Computed values

At the r2SCAN level, NbMn2Pt3 [P4/mmm, tetragonal] shows a ΔH_f of -0.73 eV atom⁻¹.

According to r2SCAN, KFeHfS3 [P2_1/m, monoclinic] has an energy above the convex hull of 23 meV per atom, a cohesive energy per atom of 4.88 eV atom⁻¹, a density of 4.60 g cm⁻³ and an energy of formation including the spin-orbit interaction of -1.418 eV atom⁻¹.

According to r2SCAN, Y3Cu4As4O2 [I4/mmm, tetragonal] has a d_NN(Y–O) of 2.24 angstrom, a d_NN(Cu–As) of 2.41 angstrom and a d_NN(Y–As) of 3.06 angstrom.

At the r2SCAN+rVV10 level, C28H16Cd2N4O8 [P-1, triclinic] shows a V_zz at the Cd nucleus of -8.78 ×10²¹ V/m² and a η of the EFG at Cd of 0.50.